Be$_{2}$PdFe (space group I4/mmm, No. 139) | r2SCAN | mass per unit volume 7.07 g/cm3 | energy relative to competing phases 149 meV per atom | cohesive energy per atom 4.32 eV per atom | density of states at the Fermi energy 0.25 per eV per atom
RhCaGeH (space group P4/nmm, No. 129) | r2SCAN | mass per unit volume 5.57 g/cm3 | cohesive energy per atom 4.20 eV per atom | density of states at the Fermi energy 0.188 per eV per atom
Pb2GaNbO6 (space group R3m) | r2SCAN | computed band gap E$_{g}$ 2.78 eV
Pd5InAs (space group P4/mmm) | PBEsol | ρ(300 K) for 8 nm × 8 nm wire 37.3 μΩ-cm
HfSeS$_{2}$ (space group Pm, No. 6) | HSE06 with spin-orbit coupling | computed band gap E$_{g}$ 1.75 eV
ErSeI (space group Pmmn, No. 59) | Boltzmann equation in r2SCAN+rVV10 | orientation-averaged phonon thermal conductivity at 300 K from r²SCAN Boltzmann transport calculations 2.74 W/(m K) | lattice thermal conductivity along the least conductive direction at 300 K (BTE, r2SCAN) 0.58 W/(m K) | wave-like tunneling fraction of the lattice thermal conductivity at 300 K from the Boltzmann transport equation with r2SCAN 2 % | mode-averaged phonon linewidth normalized by frequency at 300 K in r2SCAN with van der Waals corrections 1.4 % | κ$_{lat}$ anisotropy (most conductive over least conductive direction) at T = 300 K in r2SCAN with a dispersion correction 7.3
Sn$_{3}$TlRb$_{2}$F$_{9}$ (space group P31m, No. 157) | PBEsol | net magnetization 0.00 μB/atom
GaGe$_{3}$Si$_{6}$ (space group I$\bar{4}$m2, No. 119) | PBEsol, Reuss's bound at 300 K | PBEsol-calculated K$_{Reuss}$ at 300 K 78 GPa
SrBa$_{2}$TeO$_{6}$ (space group R$\bar{3}$, No. 148) | HSE06 | mean atomic volume 15.8 Å³/atom
Ba$_{2}$ReO$_{5}$CN (space group Pm, No. 6) | r2SCAN+rVV10 | enthalpy of formation -2.00 eV per atom
europium carbodiimide (EuCN$_{2}$) (space group Pnma, No. 62) | time-dependent r2SCAN | main peak position of the TDDFT energy-loss function 32.1 eV
RuCaSi (space group P4/nmm, No. 129) | r2SCAN | mass per unit volume 4.68 g/cm3 | energy relative to competing phases -66 meV per atom | cohesive energy per atom 5.07 eV per atom | density of states at the Fermi energy 0.32 per eV per atom
Nb$_{5}$Na$_{3}$Rb$_{2}$O$_{15}$ (space group R3c, No. 161) | r2SCAN+rVV10 | net magnetization 0.00 μB/atom
tantalum dihydride (TaH$_{2}$) (space group P6$_{3}$mc, No. 186) | r2SCAN | mean atomic volume 7.7 Å³/atom
VMgN$_{2}$ (space group R$\bar{3}$m, No. 166) | r2SCAN | modulus of elasticity in shear 167.4 GPa | E 404 GPa
InLaLi$_{2}$ (space group Fm$\bar{3}$m, No. 225) | PBEsol, at 300 K with vibrations | mean atomic volume at T = 300 K from the PBEsol functional with lattice vibrations 22.21 Å³/atom
ThSbN (space group I4/mmm) | r2SCAN+rVV10, from the optical spectrum | free-carrier plasma energy 5.23 eV
In$_{2}$BeMgTe$_{5}$ (space group P1, No. 1) | r2SCAN | ε$_{elec}$ from r2SCAN 7.64
Te$_{3}$O$_{5}$F$_{2}$ (space group P2$_{1}$, No. 4) | r2SCAN | ion-clamped dielectric constant 4.31
Hf2Si (space group I4/mcm) | r2SCAN | r2SCAN electron-phonon resistivity at 300 K in the lowest-resistivity direction 13.82 μΩ-cm | resistivity anisotropy ρ$_{max}$/ρ$_{min}$ (r2SCAN) 2.47 | Ziman resistivity ρ$_{e}$-ph at T = 77 K (r²SCAN) 3.58 μΩ-cm | temperature coefficient of the phonon-limited resistivity at 300 K 0.367 % per K | Drude relaxation time at 300 K (r2SCAN) 16.7 fs | plasma energy ħω_p (r2SCAN) 3.57 eV
PaScBa$_{2}$O$_{6}$ (space group R$\bar{3}$, No. 148) | HSE06 | computed band gap E$_{g}$ 5.41 eV
hexagonal CoMnGe | r2SCAN | enthalpy of formation -0.17 eV per atom
YScSCl2 (space group P3m1) | r2SCAN+rVV10 | photon-energy span of the optically clear window above the lowest-lying plasmon mode 1.47 eV | width of the photon-energy range with indefinite permittivity 1.33 eV | CIE 1976 a,b chroma 11 | L* value 71 | a* 2 | CIELAB b* -11
OsSc$_{2}$ (space group I4/mmm, No. 139) | linear response in PBEsol | λ 0.11
SnPtLa (space group P$\bar{6}$2m, No. 189), wavelength: 633, thickness: 10 | r2SCAN | CIE 1976 a,b chroma 6 | solar absorptance of a flat surface 47 % | visible light transmittance of a film 10 nm thick 24 % | width of the photon-energy range with indefinite permittivity 0.00 eV | reflectance contrast between polarisations at 633 nm 16 points
Ta$_{2}$HgSr$_{3}$O$_{9}$ (space group P$\bar{3}$m1, No. 164) | r2SCAN | mass per unit volume 7.48 g/cm3 | energy relative to competing phases 114 meV per atom | cohesive energy per atom 5.98 eV per atom
SnPd$_{2}$Mg (space group P4/mmm, No. 123) | r2SCAN, for the best-conducting or the mean polarisation (remark: above a zero of ε1 at 2.40 eV that is too damped to count) | energy of the lowest-lying plasmon mode for the most conducting or the mean polarization 11.32 eV
potassium dimolybdate (K$_{2}$Mo$_{2}$O$_{7}$) (space group P$\bar{1}$, No. 2) | r2SCAN with independent particles and HSE06's gap, at 589 nm | refractive-index anisotropy Δn at 589 nm (when below the direct energy gap) 0.130 | n at 589 nm (for ħω < direct E$_{g}$) 1.97
Bi$_{2}$Pb$_{3}$Se$_{6}$ (space group R$\bar{3}$m, No. 166) | r2SCAN, of the electrons alone, at long wavelengths | birefringence 0.467 | refractive index (RI) 4.127
GePoO$_{4}$ (space group I4$_{1}$/amd, No. 141) | r2SCAN+D4 | mean atomic volume 13.2 Å³/atom
kesterite ZnAg$_{2}$GeSe$_{4}$ | r2SCAN+rVV10 | mean atomic volume 24.4 Å³/atom
Ga$_{2}$Li$_{2}$TeSe$_{3}$ (space group C2, No. 5) | r2SCAN+rVV10 | net magnetization 0.00 μB/atom